diamond cubic Si, Pt_i defect, neutral charge state | HSE06 (partly with r2SCAN force constants) + T-matrix and Boltzmann transport (remark: the same calculation in r2SCAN missed its lab check; from a small supercell, whose images affect the defect strongly; rough, as an atom is too loosely held to be harmonic) | threshold defect concentration (lowering the lattice thermal conductivity at 300 K by 10%) 1.5e+18 cm⁻³ | threshold defect concentration (lowering the lattice thermal conductivity at 300 K by 50%) 3.6e+19 cm⁻³
wurtzite AlN, Ca_Al defect, q = -1, without phonon-carrier scattering, orientational average | HSE06 (partly with r2SCAN force constants) + T-matrix and Boltzmann transport (remark: the same calculation in r2SCAN missed its lab check on dopants that give free carriers; the defect's scattering is probably a little low) | threshold defect concentration (lowering the lattice thermal conductivity at 300 K by 10%) 4.6e+18 cm⁻³ | threshold defect concentration (lowering the lattice thermal conductivity at 300 K by 50%) 8.5e+19 cm⁻³
zinc-blende BP (F-43m), F on P's site, charge +1, 1 unpaired electron, F relaxed off the site, no free-carrier scattering | PBEsol (partly with r2SCAN force constants) + T-matrix and Boltzmann transport (remark: the same calculation in r2SCAN missed its lab check on dopants that give free carriers; leaves out scattering by the defect's spin or reorientation; from a small supercell, whose images affect the defect strongly) | threshold defect concentration (lowering the lattice thermal conductivity at 300 K by 10%) 1.2e+18 cm⁻³ | threshold defect concentration (lowering the lattice thermal conductivity at 300 K by 50%) 2.1e+19 cm⁻³
monoclinic ZrO2 (P21/c), Sb on Zr's site, charge +1, no free-carrier scattering, averaged over directions | HSE06 (partly with r2SCAN force constants) + T-matrix and Boltzmann transport (remark: the same calculation in r2SCAN missed its lab check on dopants that give free carriers; the defect's scattering is probably a little low; the host's anharmonic force constants fit less well than usual) | threshold defect concentration (lowering the lattice thermal conductivity at 300 K by 10%) 4.6e+19 cm⁻³ | threshold defect concentration (lowering the lattice thermal conductivity at 300 K by 50%) 8.5e+20 cm⁻³
3C-SiC (F-43m), Li on Si's site, neutral, 3 unpaired electrons | r2SCAN + T-matrix and Boltzmann transport (remark: this method missed its lab check; leaves out scattering by the defect's spin or reorientation; may not be converged in the phonon mesh; the change in the bonds probably reaches beyond the atoms calculated) | threshold defect concentration (lowering the lattice thermal conductivity at 300 K by 10%) 4.8e+18 cm⁻³ | threshold defect concentration (lowering the lattice thermal conductivity at 300 K by 50%) 8.1e+19 cm⁻³
zincite (ZnO), Li_i defect, q = +1, without phonon-carrier scattering, orientational average | r2SCAN + T-matrix and Boltzmann transport (remark: this method missed its lab check on dopants that give free carriers; the defect's scattering is probably a little low) | threshold defect concentration (lowering the lattice thermal conductivity at 300 K by 10%) 3.1e+19 cm⁻³ | threshold defect concentration (lowering the lattice thermal conductivity at 300 K by 50%) 4.6e+20 cm⁻³
cubic BAs (F-43m), Cr_B defect, neutral charge state, spin magnetic moment 3 μ_B | PBEsol (partly with r2SCAN force constants) + T-matrix and Boltzmann transport (remark: the same calculation in r2SCAN missed its lab check; leaves out scattering by the defect's spin or reorientation; from a small supercell, whose images affect the defect strongly; rough, as an atom is too loosely held to be harmonic) | threshold defect concentration (lowering the lattice thermal conductivity at 300 K by 10%) 3.1e+17 cm⁻³ | threshold defect concentration (lowering the lattice thermal conductivity at 300 K by 50%) 3.7e+18 cm⁻³
bixbyite In2O3 (Ia-3), K on In's site, S6-symmetric In site, charge -2, no free-carrier scattering | r2SCAN + T-matrix and Boltzmann transport (remark: this method missed its lab check on dopants that give free carriers; the defect's scattering is probably a little low; rough, as an atom is too loosely held to be harmonic) | threshold defect concentration (lowering the lattice thermal conductivity at 300 K by 10%) 7.3e+19 cm⁻³
α-Ge, Al_Ge defect, q = -1, no scattering by free electrons or holes | r2SCAN + T-matrix and Boltzmann transport (remark: this method missed its lab check on dopants that give free carriers) | threshold defect concentration (lowering the lattice thermal conductivity at 300 K by 10%) 5.8e+19 cm⁻³ | threshold defect concentration (lowering the lattice thermal conductivity at 300 K by 50%) 8.9e+20 cm⁻³
rhombohedral GaInZnO4 (R3m), W_In defect, ordered host, defect charge +3, carrier scattering of phonons omitted, direction-averaged | HSE06 (partly with r2SCAN force constants) + T-matrix and Boltzmann transport (remark: the same calculation in r2SCAN missed its lab check on dopants that give free carriers; the defect's scattering is probably a little low; the change in the bonds probably reaches beyond the atoms calculated; the real, disordered material conducts heat much less well) | threshold defect concentration (lowering the lattice thermal conductivity at 300 K by 10%) 1.1e+19 cm⁻³ | threshold defect concentration (lowering the lattice thermal conductivity at 300 K by 50%) 2.2e+20 cm⁻³
sapphire (Al2O3), La_Al defect, charge q = 0, with off-site relaxation of La, avg. over directions | r2SCAN + T-matrix and Boltzmann transport (remark: this method missed its lab check; may not be converged in the phonon mesh) | threshold defect concentration (lowering the lattice thermal conductivity at 300 K by 10%) 1.5e+19 cm⁻³ | threshold defect concentration (lowering the lattice thermal conductivity at 300 K by 50%) 2.6e+20 cm⁻³
B3 AlP, As_Al defect, q = +2, no scattering by free electrons or holes | PBEsol (partly with r2SCAN force constants) + T-matrix and Boltzmann transport (remark: the same calculation in r2SCAN missed its lab check on dopants that give free carriers; the defect's scattering is probably a little low) | threshold defect concentration (lowering the lattice thermal conductivity at 300 K by 10%) 1.3e+19 cm⁻³ | threshold defect concentration (lowering the lattice thermal conductivity at 300 K by 50%) 1.8e+20 cm⁻³
β-Ga2O3 (C2/m), Cu_i defect, q = +1, without phonon-carrier scattering, orientational average | HSE06 (partly with r2SCAN force constants) + T-matrix and Boltzmann transport (remark: the same calculation in r2SCAN missed its lab check on dopants that give free carriers; the defect's scattering is probably a little low) | threshold defect concentration (lowering the lattice thermal conductivity at 300 K by 10%) 5.7e+19 cm⁻³
cubic InP (F-43m), Bi_P defect, neutral charge state | HSE06 (partly with r2SCAN force constants) + T-matrix and Boltzmann transport (remark: the same calculation in r2SCAN missed its lab check) | threshold defect concentration (lowering the lattice thermal conductivity at 300 K by 10%) 5.9e+17 cm⁻³ | threshold defect concentration (lowering the lattice thermal conductivity at 300 K by 50%) 2.6e+19 cm⁻³
zinc-blende GeSi, Zr_Si defect, ordered approximant, charge state 0, Zr in its relaxed off-site position | r2SCAN + T-matrix and Boltzmann transport (remark: this method missed its lab check; the real, disordered material conducts heat much less well) | threshold defect concentration (lowering the lattice thermal conductivity at 300 K by 10%) 1.2e+18 cm⁻³ | threshold defect concentration (lowering the lattice thermal conductivity at 300 K by 50%) 2.2e+19 cm⁻³
c-BN, C_B defect, q = +1, no scattering by free electrons or holes | r2SCAN + T-matrix and Boltzmann transport (remark: this method missed its lab check on dopants that give free carriers; the defect's scattering is probably a little low) | threshold defect concentration (lowering the lattice thermal conductivity at 300 K by 10%) 1.9e+20 cm⁻³
zinc-blende GaAs (F-43m), Mo on Ga's site, charge -1, no free-carrier scattering | PBEsol (partly with r2SCAN force constants) + T-matrix and Boltzmann transport (remark: the same calculation in r2SCAN missed its lab check on dopants that give free carriers; the defect's scattering is probably a little low; the change in the bonds probably reaches beyond the atoms calculated; from a small supercell, whose images affect the defect strongly; sensitive to a small gap between the defect's levels) | threshold defect concentration (lowering the lattice thermal conductivity at 300 K by 10%) 3.4e+19 cm⁻³ | threshold defect concentration (lowering the lattice thermal conductivity at 300 K by 50%) 6.2e+20 cm⁻³
cubic MgO (Fm-3m), Nb_Mg defect, q = +3, no scattering by free electrons or holes | r2SCAN + T-matrix and Boltzmann transport (remark: this method missed its lab check on dopants that give free carriers; the defect's scattering is probably a little low) | threshold defect concentration (lowering the lattice thermal conductivity at 300 K by 10%) 2e+19 cm⁻³ | threshold defect concentration (lowering the lattice thermal conductivity at 300 K by 50%) 3e+20 cm⁻³
cubic diamond (C), Ga_C defect, q = -1, no scattering by free electrons or holes | PBEsol (partly with r2SCAN force constants) + T-matrix and Boltzmann transport (remark: the same calculation in r2SCAN missed its lab check on dopants that give free carriers) | threshold defect concentration (lowering the lattice thermal conductivity at 300 K by 10%) 1.4e+18 cm⁻³ | threshold defect concentration (lowering the lattice thermal conductivity at 300 K by 50%) 2.3e+19 cm⁻³
zinc-blende GaSb (F-43m), B on Ga's site, neutral | PBEsol (partly with r2SCAN force constants) + T-matrix and Boltzmann transport (remark: the same calculation in r2SCAN missed its lab check; the host's gap nearly or wholly closes in this functional) | threshold defect concentration (lowering the lattice thermal conductivity at 300 K by 10%) 2e+19 cm⁻³ | threshold defect concentration (lowering the lattice thermal conductivity at 300 K by 50%) 3.2e+20 cm⁻³
zinc-blende GaP (F-43m), Sb on Ga's site, charge +2, no free-carrier scattering | HSE06 (partly with r2SCAN force constants) + T-matrix and Boltzmann transport (remark: the same calculation in r2SCAN missed its lab check on dopants that give free carriers; the defect's scattering is probably a little low) | threshold defect concentration (lowering the lattice thermal conductivity at 300 K by 10%) 1e+19 cm⁻³ | threshold defect concentration (lowering the lattice thermal conductivity at 300 K by 50%) 1.4e+20 cm⁻³